compound, symmetry, system, theory, result
tungsten carbide W2C, "P-31m, #162", "Ti replacing W (TiW), 16.7% Ti substitution", r2SCAN, a-axis length 5.217 Å; c lattice constant 4.767 Å; ⟨d⟩ from the doped site to its 3 NNs 2.116 Å; relative variation of the volume per atom -0.281 %
HfZr3Ge2Si6, C2, -, r2SCAN, density of states within about 0.4 eV of the Fermi energy 0.300 states/eV per atom
Ga5N2P2As, R3m, -, PBE, density of states within about 0.4 eV of the Fermi energy 0.064 states/eV per atom
WMoB, P3m1, "neutral B interstitial, 27-atom cell", r2SCAN, density of states within about 0.4 eV of the Fermi energy 0.394 states/eV per atom